At the HSE06 hybrid DFT level, a V_O in a stack of (010) m-HfO₂ between Mo(110) electrodes (monoclinic HfO₂ region, 8.7 Å away from the last atomic plane of the electrode at interface 1, bonded to 3×Hf, 9.4×10¹³ cm⁻²) (remark: one site in one model; not checked against measurements) shows a formation energy with the electron reservoir at the electrode Fermi level and O₂ molecules as the atomic reservoir of 6.59 eV, an energy cost of moving oxygen from this site to an interstitial site deep in the electrode (negative when favourable) of 6.11 eV and an energy cost of taking O from this site to the nearer interface (negative = energy gain) of 2.17 eV.
According to HSE06 hybrid DFT, interstitial oxygen in a monoclinic HfO₂(010) stack between W(110) electrodes (in m-HfO₂, 10.2 Å from the electrode surface plane at interface 2, areal density 9.4×10¹³ cm⁻²) (remark: one site in one model; a lone defect's would differ; only one void was searched; not checked against measurements) has a formation energy with the electron reservoir at the electrode Fermi level and O₂ molecules as the atomic reservoir of -1.21 eV.
According to r2SCAN meta-GGA, F substituting for O in a TiN(001)/monoclinic HfO₂(010)/TiN(001) stack carrying 7.5 extra O atoms per nm² (site coordinated to 1 Hf and 1 Ti, 1.6 Å from the electrode's surface plane at interface 1, 9.4×10¹³ cm⁻²) (remark: one site in one model; not checked against measurements) has an E_f(EF,electrode) relative to molecular F₂ and molecular O₂ of -1.15 eV.
At the HSE06 hybrid DFT level, Si on Mo's site in a stack of amorphous Al2O3 between Mo(110) electrodes (in the electrode's outer plane at interface 1, at a site bonded to 3 Al + 10 Mo, 8.9×10¹³ per cm²) (remark: one site in one model; includes a wider rearrangement of the stack; a hybrid's energy for a metal is a doubtful reference; not checked against measurements) shows a formation energy at the electrode's Fermi level (against Si and bcc Mo) of -0.78 eV.
At the DFT (PBEsol) level, F_i in an amorphous-SiO₂ stack bounded by Mo(110) electrodes, with 1.8 more O atoms per nm² (d = 1.7 Å from the electrode's outermost plane, interface 1, 8.9×10¹³ cm^-2) (remark: one site in one model; includes a wider rearrangement of the stack; not checked against measurements) shows a formation energy with the electron reservoir at the electrode Fermi level and F₂ molecules as the atomic reservoir of -4.02 eV.
At the HSE06 hybrid DFT level, interstitial F in a heterostructure of amorphous Al₂O₃ between TaN(001) electrodes carrying 4.8 extra O per square nanometre (d = 2.0 Å from the electrode's outermost plane, interface 1, 8.0×10¹³ cm^-2) (remark: one site in one model; not checked against measurements) shows a formation energy with the electron reservoir at the electrode Fermi level and F₂ molecules as the atomic reservoir of -3.03 eV.
At the LAK level, oxygen vacancy in Ru(0001)/amorphous HfO₂/Ru(0001) capacitor stack (3-fold Hf-coordinated site in a-HfO₂, 3.3 Å from the electrode's outermost plane at interface 2, 10.5×10¹³ cm⁻²) (remark: one site in one model; far spins add noise; not checked against measurements) shows a formation energy with the electron reservoir at the electrode Fermi level and O₂ molecules as the atomic reservoir of 4.51 eV, an energy cost of moving oxygen from this site to an interstitial site deep in the electrode (negative when favourable) of 5.61 eV and an energy cost of taking O from this site to the nearer interface (negative = energy gain) of 1.35 eV.
According to DFT (PBEsol), Y on Al's site in a stack of amorphous Al2O3 between TiN(001) electrodes with 5.2 more O per nm² (3.6 Å from the electrode's outer plane at interface 1, in the amorphous Al2O3, at a site bonded to 1 N + 5 O, 8.6×10¹³ per cm²) (remark: one site in one model; the defect moves or rebonds away from this site; includes a wider rearrangement of the stack; not checked against measurements) has a formation energy at the electrode's Fermi level (against hcp Y and fcc Al) of -2.04 eV.
At the DFT (PBEsol) level, a vacancy on an N site in a TaN(001)/a-HfO₂/TaN(001) stack enriched by 4.8 O atoms per square nanometre (located in the electrode at a distance of 4.4 Å from interface #1, CN = 6 (Ta), areal concentration 8.0×10¹³ cm⁻²) (remark: one site in one model; not checked against measurements) shows a formation energy with the electron reservoir at the electrode Fermi level and N₂ molecules as the atomic reservoir of 1.19 eV.
At the r2SCAN meta-GGA level, La at the position of one Hf atom in amorphous HfO₂ between Pt(111) electrodes (7-fold O-coordinated site in a-HfO₂, 8.9 Å from the electrode's outermost plane at interface 2, 9.9×10¹³ cm⁻²) (remark: one site in one model; includes a wider rearrangement of the stack; not checked against measurements) shows a defect formation energy at the Fermi energy of the electrode relative to double-hcp lanthanum and hcp hafnium of 0.06 eV.
At the LAK level, O_N in the TiN(001)/m-ZrO₂(010)/TiN(001) stack (at interface 1, in the electrode monolayer next to the oxide, with 5 Ti–defect bonds, 9.2×10¹³ cm⁻²) (remark: one site in one model; not checked against measurements) shows an E_f(EF,electrode) relative to molecular O₂ and molecular N₂ of -2.23 eV.
At the r2SCAN meta-GGA level, Ti₃AlC(001)/m-HfO₂(001)/Ti₃AlC(001) stack with an interstitial H (4.1 Å into the electrode, measured from interface 1, 7.5×10¹³/cm²) (remark: one site in one model; not checked against measurements) shows a formation energy with the electron reservoir at the electrode Fermi level and H₂ molecules as the atomic reservoir of -0.01 eV.